{"compound": "C14H10BrMnN2O3S", "space_group": "P-1", "method": "r²SCAN+rVV10", "avg. Bader vol. (N) [Å^3]": 11.7, "avg. Bader vol. (H) [Å^3]": 6.3, "avg. Bader vol. (Mn) [Å^3]": 8.3, "avg. Bader vol. (C) [Å^3]": 10.1, "avg. Bader vol. (O) [Å^3]": 19.5, "avg. Bader vol. (S) [Å^3]": 26.8}
{"compound": "BiMgGa2O6", "space_group": "No. 15", "method": "r2SCAN", "avg. Bader vol. (Bi) [Å^3]": 15.3, "avg. Bader vol. (Mg) [Å^3]": 4.9, "avg. Bader vol. (Ga) [Å^3]": 8.9, "avg. Bader vol. (O) [Å^3]": 14.5}
{"compound": "Ba2Pd4BiSb3", "space_group": "No. 115", "method": "r²SCAN+rVV10", "avg. Bader vol. (Ba) [Å^3]": 25.9, "avg. Bader vol. (Pd) [Å^3]": 22.2, "avg. Bader vol. (Bi) [Å^3]": 26.3, "avg. Bader vol. (Sb) [Å^3]": 26.3}
{"compound": "Gd3Cu2Ge4", "space_group": "No. 12", "method": "r2SCAN", "avg. Bader vol. (Gd) [Å^3]": 18.2, "avg. Bader vol. (Cu) [Å^3]": 16.9, "avg. Bader vol. (Ge) [Å^3]": 23.1}
{"compound": "Cd3(BO3)2", "space_group": "Pnnm", "method": "r2SCAN", "avg. Bader vol. (Cd) [Å^3]": 14.8, "avg. Bader vol. (B) [Å^3]": 1.5, "avg. Bader vol. (O) [Å^3]": 13.7}
{"compound": "Li3Ni4O8", "space_group": "No. 12", "method": "r²SCAN+U", "avg. Bader vol. (Li) [Å^3]": 2.9, "avg. Bader vol. (Ni) [Å^3]": 7.2, "avg. Bader vol. (O) [Å^3]": 11.9}
{"compound": "Y2C2F", "space_group": "No. 15", "method": "r2SCAN", "avg. Bader vol. (Y) [Å^3]": 15.6, "avg. Bader vol. (C) [Å^3]": 16.7, "avg. Bader vol. (F) [Å^3]": 15.2}
{"compound": "Y8AsP4S3", "space_group": "No. 166", "method": "r2SCAN", "avg. Bader vol. (Y) [Å^3]": 15.2, "avg. Bader vol. (As) [Å^3]": 32.2, "avg. Bader vol. (P) [Å^3]": 30.2, "avg. Bader vol. (S) [Å^3]": 28.5}
{"compound": "Zr3Zn2Al", "space_group": "No. 65", "method": "r2SCAN", "avg. Bader vol. (Zr) [Å^3]": 17.2, "avg. Bader vol. (Zn) [Å^3]": 19.6, "avg. Bader vol. (Al) [Å^3]": 21.4}
{"compound": "InHf4Te8", "space_group": "No. 166", "method": "r²SCAN+rVV10", "avg. Bader vol. (In) [Å^3]": 26.0, "avg. Bader vol. (Hf) [Å^3]": 15.1, "avg. Bader vol. (Te) [Å^3]": 42.1}
{"compound": "BaCo3O6", "space_group": "C2/m", "method": "r²SCAN+U", "avg. Bader vol. (Ba) [Å^3]": 27.6, "avg. Bader vol. (Co) [Å^3]": 7.0, "avg. Bader vol. (O) [Å^3]": 12.7}
{"compound": "beta-FeB", "space_group": "Pnma", "method": "r2SCAN", "avg. Bader vol. (Fe) [Å^3]": 8.9, "avg. Bader vol. (B) [Å^3]": 7.4}